Computed values

We ran rev-vdW-DF2//r²SCAN+rVV10 on the etch step *IrCl2 + *Cl → IrCl3(g) (the Ir is an adatom, and takes Cl from the terrace) on Ir(111) bearing 1.0 terrace Cl per nm² (1.02 nm² slab cell) (remark: not checked against measurements; other bonds change too; the open-shell product is less sure) and found that its desorption energy of the gaseous product is 4.10 eV and its desorption energy of the gaseous product (from its lowest adsorbed form found) is 4.40 eV.
We ran binary-encounter-Bethe (BEB) theory on Hartree-Fock orbitals with an ωB97M-V threshold on gaseous MoHF (name: fluorohydridomolybdenum) (remark: not checked against measurements; Hartree-Fock's electronic state may differ from DFT's) and found that its total electron-impact ionization cross section at 70 eV is 6.35 Å², its total electron-impact ionization cross section at 100 eV is 6.31 Å², its total electron-impact ionization cross section at 200 eV is 5.26 Å², its total electron-impact ionization cross section at 500 eV is 3.24 Å² and its total electron-impact ionization cross section at 1000 eV is 2.00 Å².
We ran HSE06 on an O vacancy with added 2 F near the interface of amorphous Al2O3 on amorphous InGaZn4O7 (2.2 Å into the amorphous InGaZn4O7 from interface 1) (remark: one site in one model; a lower structure may be missing; not checked against measurements) and found that its binding energy (positive if bound) relative to 2 free F atoms (Fermi level at the VBM of amorphous InGaZn4O7) is 5.17 eV and its binding energy (positive if bound) relative to 2 free F atoms (Fermi level at mid-gap of amorphous InGaZn4O7) is 7.64 eV.
When Cl substituting for O in an orthorhombic Hf0.5Zr0.5O2 stack between TiN(111) electrodes with 5.6 nm⁻² excess O (1.6 Å from the outermost atomic plane of the electrode at interface 2, coordinated by 3 Ti and 1 Zr, 6.3×10¹³ cm⁻²) is calculated with PBEsol (remark: one site in one model; the oxide holds a little charge at the Fermi level; only its sign was checked against measurements), the shift of the electron barrier (positive if the effective work function rises) is -0.08 eV.
We ran r²SCAN+rVV10 on bis(ethylcyclopentadienyl)ruthenium adsorbed on a full inhibitor layer of pyrrole (bound by pyrrole → C4H4N* + ½ H2; 3.9 per nm²) on clean TiN(100) (in-plane cell area 1.78 nm²) (remark: not checked against measurements; the inhibitors move aside, over an unknown barrier) and found that its molecular adsorption energy (negative if bound) is -0.50 eV.
When N-doped amorphous In-Zn-O (one N_O, In:Zn = 2:1) (at an O site originally bonded to Zn at 1.87 Å, In at 2.04 Å, Zn at 2.05 Å) is calculated with HSE06 (relaxed in HSE06) (remark: a learned potential made the glass; not checked against measurements, and a related check on crystals missed; one site in one model), the transition level below conduction band (+1/0) is 0.28 eV, the transition level below conduction band (0/-1) is 0.12 eV, the transition level above valence band (+1/-1) is 1.71 eV, the transition level above valence band (+1/0) is 1.63 eV and the transition level above valence band (0/-1) is 1.79 eV.
We ran r2SCAN on Sr-doped monoclinic HfO2 (P21/c) with Sr on 3.12% of cation sites and charge-compensating vacancies on 1.56% of O sites (unstressed, disorder represented by a single Hf31SrO63 quasirandom cell) (remark: not checked against measurements) and found that its theoretical band gap (counting any defect levels) is 4.37 eV.
When electron-impact cracking of MoOCl(OH) gas to MoOCl⁺ + OH + 2e⁻ is calculated with r²SCAN-D4//ωB97X-D3(BJ) (remark: not checked against measurements), the thermochemical threshold energy at 0 K is 12.89 eV.
When the Rh(CH3C(O)CC(CH3)O) adspecies on (110)-oriented RhAl ending in a mixed Al/Rh layer is calculated with rev-vdW-DF2, the net Bader charge on the adsorbate is -1.99 e, the work function change on adsorption (one adsorbate per 1.01 nm²) is -0.95 eV and the highest harmonic wavenumber of the adsorbate is 3074 cm-1.
We ran rev-vdW-DF2//r²SCAN+rVV10 on the ligand transfer F* + SiCl4 → Cl* + SiFCl3, which hands Cl to a top Hf atom (originally bonded to 5 F and 3 O) on fluorinated m-HfO2(-111), F areal density 18.3 × 10¹⁴ cm⁻² (1.31 nm² slab cell) (remark: not checked against measurements; other bonds change too; the product has a lower form; the starting site has a lower form; the surface is metastable, as it has a lower form) and found that its reaction energy (from the separated reactants to the separated products) is 0.78 eV and its desorption energy of the gaseous product is 0.69 eV.
We ran rev-vdW-DF2 on an ordered monolayer of the sulfonic acid C4H10O3S (R-SO3H → RSO3* + H*, R = butyl, H* on a surface anion) on pristine anatase TiO2(101) (Γ = 2.58 molecules nm⁻², 1/cell) (remark: this kind of calculation missed its lab check; such changes were mostly too negative) and found that its change in work function on coating (the step in the vacuum level, with no band bending) is -0.19 eV.
We ran RPBE on Al self-interstitial diffusion along the Σ5(210)[001] symmetric tilt grain boundary of CsCl-type NiAl (remark: not checked against measurements; a path might leave an antisite behind; may depend on the cell's width; the defect's lowest form includes an antisite, and might come apart) and found that its migration barrier in the easiest direction minus the bulk's is 0.54 eV and its migration barrier in the easiest direction minus the bulk's, plus the segregation energy is -3.02 eV.